Computed values

r²SCAN+rVV10 run on H-covered diamond(001)-2×1, neutral S atom on C's site, 1.01 nm² cell (remark: a carrier lies partly on the slab's underside; the dopant has lost some of that site's bonds) finished: Bader charge of S in the first subsurface layer = 0.38 e, Bader charge of the S atom (in the third atomic layer (under a dimer row)) = 0.52 e
r²SCAN run on α-Al2O3, S_O center finished: QTAIM charge of the S atom with the defect in the +5 charge state = 1.84 e, QTAIM charge of the S atom with the defect in the +4 charge state = 1.12 e